First-principles data

orthorhombic PtPd in Imma by WC (remark: doubtful: it includes the strain energy of another functional's geometry) => energy relative to the R3̄m ordering 5.259 meV per atom
CuPt-ordered In₀.₅Al₀.₅P by GFN1-xTB (tight binding) => volume 24 Å³/atom